DFT results

1. LaZrSbO6 (P312): r2SCAN calculated maximum gap around the Fermi energy 3.978 eV, calculated energy gap between occupied and unoccupied states 3.978 eV
2. thortveitite-type In2Ge2O7 (C2/m), Co substituting for Ge, 1 in 8: GW (G0W0 from r2SCAN) calculated maximum gap around the Fermi energy 3.345 eV, calculated energy gap between occupied and unoccupied states 3.345 eV; vs measured: undoped In2Ge2O7 (C2/m): band gap = 4.43 eV
3. MgSiO3 ilmenite, Mn on the Si site, 1/8 substitution: r2SCAN calculated maximum gap around the Fermi energy 3.278 eV, calculated energy gap between occupied and unoccupied states 3.278 eV; vs measured: undoped MgSiO3 (enstatite, Pbca): band gap = 8.8 eV (300 K, normal-incidence specular reflectance)
4. Ba2OsInO6 (Fm-3m): SCAN0 (remark: not the ground state) calculated maximum gap around the Fermi energy 3.510 eV, calculated energy gap between occupied and unoccupied states 3.510 eV, maximum site-projected spin moment 2.207 Bohr magnetons